- HfSi2C3 (100) [Imm2], 9.6 Å film: DFT (LDA) E_vac − E_VBM 4.66 eV
- BaBiSb [C2/c]: DFT-HSE06 calculated E_gap 0.00 eV
- Cs2PoI6 (111) [Fm-3m], 6.8 Å film: DFT-r2SCAN surface energy γ 0.06 J/m2
- AlSr, (10-10) film, about 12 Å thick, with Zn for the outermost Al: DFT-r2SCAN DOS within ~0.2 eV of E_F 0.759 states/eV per atom